1. Sn2Ta5Hf [P-4m2]: r2SCAN+D3(BJ)+SOC volume per atom 18.7 Å³/atom
2. V2ZrC2 [R-3m]: HSE volume per atom 11.6 Å³/atom
3. In5Al3 [Amm2]: HSE volume per atom 23.2 Å³/atom
4. Au2YSi2 [I4/mmm]: DFT-LDA volume per atom 17.7 Å³/atom
5. Ni4Ca3SrC4 [I-42m]: GGA-PBEsol volume per atom 15.9 Å³/atom
6. InCuTi4C2 [P-6m2]: PET-OMAD-S (machine-learned potential) volume per atom 13.6 Å³/atom
7. N2S3O [Cc], at 8 GPa: HSE06+D3(BJ) volume per atom 13.7 Å³/atom
8. Au3Pt2Sr [P6/mmm]: SevenNet-l3i5 (machine-learned potential) volume per atom 20.9 Å³/atom
9. HgPbSeTe [P-6m2]: rVV10 volume per atom 39.0 Å³/atom
10. SnAl2ZnN4 [I-4]: MACE-MPA-0 (machine-learned potential) volume per atom 12.2 Å³/atom
11. Rb2CdF2I2 [I4/mmm], -1.5% biaxial strain in the (001) plane: GGA-PBEsol volume per atom 27.4 Å³/atom
12. GaInAsSb [P4mm], -0.75% biaxial strain in the (001) plane: SevenNet-0 (machine-learned potential) volume per atom 26.9 Å³/atom
13. Al4P3As [R3m], -1.5% biaxial strain in the (0001) plane: GFN1-xTB (tight binding) volume per atom 21.0 Å³/atom
14. Ga3In2BP6 [Pmm2]: GFN1-xTB (tight binding) volume per atom 21.6 Å³/atom
15. Rh3Ru [Pm-3m]: DFT-LDA volume per atom 13.2 Å³/atom
16. Ta2Nb2AsN3 [Pmm2], -0.8% biaxial strain in the (001) plane: HSE volume per atom 12.1 Å³/atom
17. AlGa3P2Sb2 [P3m1]: HSE volume per atom 24.5 Å³/atom
18. SnSi3 [R-3m], +1.5% biaxial strain in the (0001) plane: r²SCAN volume per atom 24.1 Å³/atom
19. L12 Pt3Ni [Pm-3m]: r²SCAN volume per atom 14.3 Å³/atom
20. NbZrPb2O6 [R3m]: r2SCAN+rVV10 volume per atom 13.9 Å³/atom
21. Zr2PN [P4/mmm]: GGA-PBEsol volume per atom 15.0 Å³/atom
22. TiRhCu [C2/c], +3% biaxial strain in the (010) plane: r2SCAN+D3(BJ)-ATM volume per atom 14.2 Å³/atom
23. ZnLiRbO2 [I-4m2]: GGA-PBEsol volume per atom 13.9 Å³/atom
24. SrPb4Se2S3 [Immm]: r²SCAN volume per atom 28.1 Å³/atom